Formula  System  Method  Remark  Result
(2×1)-reconstructed Si0.5Ge0.5(100) surface with one H bonded to each dimer atom and 3.3 HF per nm² added afterward  recoil ejection of SiF3 from the surface, single trajectory, recoil energy 4.517 eV, whole SiF3 group kicked along the outward surface normal, 1 Si–Ge bond to the surface, group's Si atom 1.40 Å below the topmost atom, 1.22 nm² cell, 0 K  r2SCAN molecular dynamics  -  force on the SiF3 group directed back towards the surface at 16.3 fs 1.73 eV/Å; force on the SiF3 group directed back towards the surface at 34.3 fs 1.92 eV/Å; force on the SiF3 group directed back towards the surface at 55.3 fs 1.77 eV/Å; force on the SiF3 group directed back towards the surface at 80.8 fs 1.52 eV/Å; force on the SiF3 group directed back towards the surface at 115.3 fs 0.94 eV/Å; force on the SiF3 group directed back towards the surface at 164.8 fs 0.25 eV/Å
MeSO3H adsorbed on β-Si3N4(0001) with 6.0 NH2 and 6.0 NH per nm²  coverage 0.67 per nm², reacted: split into CH3SO3 (unbound) and H (on N), 1 O-H bond opened  rev-vdW-DF2//r2SCAN+rVV10  not checked against measurements; other products may be lower  energy change on reactive adsorption of the gas-phase molecule (negative if exothermic) -1.44 eV